Compound & Functional & Distance to the closest W atom at the energetically most favorable site [Å] & Perpendicular height over the clean surface's highest atom, in the most favorable site [Å] & q_Bader at the most stable adsorption site [e] & Adatom local spin magnetic moment, magnitude, by Hirshfeld analysis at the energetically most favourable site [μ_B] \\
\hline
single Ag atom adsorbed on W(211) & PBEsol & 2.69 & 1.46 & -0.29 & 0.00 \\